{"formula": "PtPd3Cu3", "sg": "R-3", "case": "(0001) surface, 8.7 Å film", "xc": "PBEsol+DMFT", "maximum PM-phase persistent d-shell moment [μ_B]": 0.067, "largest unscreened (instantaneous) d-shell local moment [μ_B]": 0.659, "effective mass enhancement": 1.051}
{"formula": "LiNi2P2", "sg": "I4/mmm", "case": "Al substituting for Li, 1 in 5", "xc": "PBEsol+DMFT", "maximum PM-phase persistent d-shell moment [μ_B]": 0.062, "largest unscreened (instantaneous) d-shell local moment [μ_B]": 0.987}
{"formula": "La2Cu2O5", "sg": "C2/m", "case": "(100) surface plane, 12.2 Å film", "xc": "PBEsol+DMFT", "maximum PM-phase persistent d-shell moment [μ_B]": 0.415, "largest unscreened (instantaneous) d-shell local moment [μ_B]": 0.912, "effective mass enhancement": 1.944}
{"formula": "Mg3VRh4", "sg": "P4/mmm", "case": "neutral Vac_V defect, 32-atom cell", "xc": "PBEsol+DMFT", "maximum PM-phase persistent d-shell moment [μ_B]": 0.219, "largest unscreened (instantaneous) d-shell local moment [μ_B]": 1.839}
{"formula": "Ti3CrN4", "sg": "Pmmm", "case": "neutral Cr_Ti defect (site 1 of 2), 32-atom cell", "xc": "PBEsol+DMFT", "maximum PM-phase persistent d-shell moment [μ_B]": 2.192, "largest unscreened (instantaneous) d-shell local moment [μ_B]": 2.634}
{"formula": "NiBiO4", "sg": "I41md", "xc": "PBEsol+DMFT", "maximum PM-phase persistent d-shell moment [μ_B]": 0.831, "largest unscreened (instantaneous) d-shell local moment [μ_B]": 1.383}
{"formula": "RuPtO4", "sg": "I41md", "case": "neutral Ru vacancy, 24-atom cell", "xc": "PBEsol+DMFT", "maximum PM-phase persistent d-shell moment [μ_B]": 1.699, "largest unscreened (instantaneous) d-shell local moment [μ_B]": 2.241}
{"formula": "Ni3Sn2Sb", "sg": "Cmcm", "case": "(110) surface, 5.9 Å film", "xc": "PBEsol+DMFT", "maximum PM-phase persistent d-shell moment [μ_B]": 0.057, "largest unscreened (instantaneous) d-shell local moment [μ_B]": 0.965, "effective mass enhancement": 1.198}
{"formula": "VFePt2", "sg": "Pmmn", "xc": "PBEsol+DMFT", "maximum PM-phase persistent d-shell moment [μ_B]": 2.024, "largest unscreened (instantaneous) d-shell local moment [μ_B]": 2.485}
{"formula": "CaMnIn4Se8", "sg": "R3m", "xc": "PBEsol+DMFT", "maximum PM-phase persistent d-shell moment [μ_B]": 4.450, "largest unscreened (instantaneous) d-shell local moment [μ_B]": 4.497}
{"formula": "KH4MnO2Cl3", "sg": "P-1", "xc": "PBEsol+DMFT", "maximum PM-phase persistent d-shell moment [μ_B]": 4.860, "largest unscreened (instantaneous) d-shell local moment [μ_B]": 4.873}
{"formula": "hexagonal CrSi2", "xc": "PBEsol+DMFT", "maximum PM-phase persistent d-shell moment [μ_B]": 0.086, "largest unscreened (instantaneous) d-shell local moment [μ_B]": 1.806}
{"formula": "Zr2Ti2VN5", "sg": "R-3m", "case": "Sn_Zr defect, 1 in 8", "xc": "PBEsol+DMFT", "maximum PM-phase persistent d-shell moment [μ_B]": 0.871, "largest unscreened (instantaneous) d-shell local moment [μ_B]": 1.981}
{"formula": "L12 TiCo3", "sg": "Pm-3m", "case": "Ge substituting for Ti, 25% Ge", "xc": "PBEsol+DMFT", "maximum PM-phase persistent d-shell moment [μ_B]": 0.393, "largest unscreened (instantaneous) d-shell local moment [μ_B]": 1.609}
{"formula": "Ni5SnAs2", "sg": "Immm", "case": "(001) surface plane, 5.6 Å film", "xc": "PBEsol+DMFT", "maximum PM-phase persistent d-shell moment [μ_B]": 0.121, "largest unscreened (instantaneous) d-shell local moment [μ_B]": 1.000, "effective mass enhancement": 1.457}
{"formula": "Mn2Pd5Sb", "sg": "Pbam", "case": "neutral V_Sb defect, 32-atom cell", "xc": "PBEsol+DMFT", "maximum PM-phase persistent d-shell moment [μ_B]": 4.166, "largest unscreened (instantaneous) d-shell local moment [μ_B]": 4.232}